* bare (010) surface of NiSi (space group Pnma, b < a and b < c), surface Ni atom (bonded to 6 Si, and to Ti of the adsorbate; 1.3 Å below the adsorbate-free surface's top heavy atom; one of 2 alike) beside reacted TiI4 (split into I2Ti (on Ni and Si), I (on Si) and I (on Ni)), coverage 0.89 per nm²: PBEsol ΔSCF on r²SCAN+rVV10 geometries (remark: its lab check passed, but had no case like this; the thin slab distorts; the surface is metastable, as it has a lower form; its calibration, in a metal, may not carry over; other products may be lower) Ni 2p3/2 binding energy (referenced to the Fermi level, calibrated to one measured line) 853.17 eV